Er3Cu4Sn4 intermetallic in Immm
functional: r2SCAN
mean Bader charge (Er): 1.55 e
mean Bader charge (Cu): -0.37 e
mean Bader charge (Sn): -0.79 e

CaCuGa2 in Cmcm
functional: r2SCAN
mean Bader charge (Ca): 1.36 e
mean Bader charge (Cu): -0.63 e
mean Bader charge (Ga): -0.37 e

LiSbBr4 in P2/m
functional: r2SCAN+rVV10
mean Bader charge (Li): 0.91 e
mean Bader charge (Sb): 1.41 e
mean Bader charge (Br): -0.58 e

Sr3NAt3 in C2/m
functional: r2SCAN+rVV10
mean Bader charge (Sr): 1.46 e
mean Bader charge (N): -1.94 e
mean Bader charge (At): -0.81 e

AgGa4Al7 intermetallic in P-3m1
functional: r2SCAN
mean Bader charge (Ag): -0.62 e
mean Bader charge (Ga): -0.49 e
mean Bader charge (Al): 0.37 e

GeRuSe in Pmn21
functional: r2SCAN
mean Bader charge (Ge): 0.35 e
mean Bader charge (Ru): 0.00 e
mean Bader charge (Se): -0.35 e

Cu5Au4 intermetallic in I4/mmm
functional: r2SCAN
mean Bader charge (Cu): 0.28 e
mean Bader charge (Au): -0.35 e

orthorhombic perovskite SrRuO3
functional: r2SCAN
mean Bader charge (Sr): 1.63 e
mean Bader charge (Ru): 1.84 e
mean Bader charge (O): -1.16 e